Simulation summary

We ran r2SCAN on a (211)-oriented Ba4 Pd6 Sb17 surface (I-43m) and found that its specific surface energy is 0.10 J/m².
When a (100)-oriented half-Heusler TaFeSb surface (non-spin-polarized) is calculated with r2SCAN, the specific surface energy is 2.57 J/m².
We ran r2SCAN on a (130)-oriented Mg1 Te5 Zn4 surface (I-4) and found that its specific surface energy is 0.39 J/m².
When a (110)-oriented β-Sb2O3 surface is calculated with r²SCAN+rVV10, the specific surface energy is 0.27 J/m².
We ran r2SCAN on a (10-14)-oriented Ba1 Hf1 P2 surface (R-3m) and found that its specific surface energy is 0.51 J/m².
We ran r2SCAN on the (001) surface of LaRu2Sn2 (P4/nmm) and found that its specific surface energy is 1.20 J/m².
We ran r2SCAN on a (100)-oriented B1 Pt2 surface (P42/mnm) and found that its specific surface energy is 1.32 J/m².
We ran r2SCAN on a (010)-oriented Hf1 O4 Zr1 surface (Cmmm) and found that its specific surface energy is 1.18 J/m².
We ran r2SCAN on a (0001)-oriented Be1 Ca2 Si3 surface (P6/mmm) and found that its specific surface energy is 1.18 J/m².
When a (10-3)-oriented Ge5 Nb19 surface (P2/m) is calculated with r2SCAN, the specific surface energy is 2.29 J/m².
When a (1-20)-oriented As5 Cd2 Ga1 S1 Si2 Zn1 surface (P1) is calculated with r2SCAN, the specific surface energy is 0.55 J/m².
When a (0001)-oriented Rh1 Se2 Tl1 surface (R-3m) is calculated with r2SCAN, the specific surface energy is 0.23 J/m².
When a (0001)-oriented Mo1 Te4 W1 surface (P-6m2) is calculated with r²SCAN+rVV10, the specific surface energy is 0.17 J/m².
When a (310)-oriented Cs1 Hf6 O13 Rb1 surface (Cm) is calculated with r2SCAN (remark: may be polar), the specific surface energy is 1.15 J/m².
When a (110)-oriented Cu2 In2 S1 Se3 surface (C2) is calculated with r2SCAN, the specific surface energy is 0.44 J/m².
We ran r2SCAN on a (0001)-oriented Nb3 O6 Tm1 surface (P6322) and found that its specific surface energy is 1.76 J/m².
When the (1-10) surface of Ca4LaBiTa2O12 (P1) is calculated with r2SCAN, the specific surface energy is 1.21 J/m².
We ran r2SCAN on the (110) surface of Cs2PbGe (P-42c) and found that its specific surface energy is 0.20 J/m².
We ran r2SCAN on a (130)-oriented B1 Mn1 surface (Cmcm) and found that its specific surface energy is 3.01 J/m².
We ran LDA on a (105)-oriented Be2 Ca1 Pt2 surface (I4/mmm) and found that its specific surface energy is 1.63 J/m².
When a (210)-oriented Ca3 O8 Sc4 surface (P4332) is calculated with r2SCAN, the specific surface energy is 1.09 J/m².
We ran r2SCAN on the (102) surface of TiSnO4 (Pnc2) (remark: may be polar) and found that its specific surface energy is 1.46 J/m².
We ran r²SCAN+rVV10 on the (011) surface of TlNbI3BrCl2 (P1) (remark: may be polar) and found that its specific surface energy is 0.17 J/m².
We ran r²SCAN+rVV10 on a (001)-oriented Cs1 In5 Te8 surface (P2) (remark: may be polar) and found that its specific surface energy is 0.33 J/m².
We ran r2SCAN on the (130) surface of RbAg2Au3 (Cmmm) and found that its specific surface energy is 0.71 J/m².
We ran r2SCAN on a (210)-oriented Ge1 Ir1 V1 surface (F-43m) (remark: may be polar) and found that its specific surface energy is 2.38 J/m².
When the (211) surface of SrSmNiO4 (I4mm) is calculated with r2SCAN, the specific surface energy is 1.33 J/m².
When a (102)-oriented Ag2 Ba1 Sn2 surface (I4/mmm) is calculated with r2SCAN, the specific surface energy is 0.67 J/m².
We ran r2SCAN on a (10-11)-oriented beta-ThSi2 surface and found that its specific surface energy is 0.97 J/m².
We ran r2SCAN on a (100)-oriented Ca1 In4 Se7 surface (C2) and found that its specific surface energy is 0.41 J/m².
When the (10-1) surface of SrPt3Ga6 (P21/m) is calculated with r2SCAN, the specific surface energy is 0.87 J/m².
When the (01-12) surface of Au2Al3 (P-3m1) is calculated with r²SCAN+rVV10, the specific surface energy is 1.04 J/m².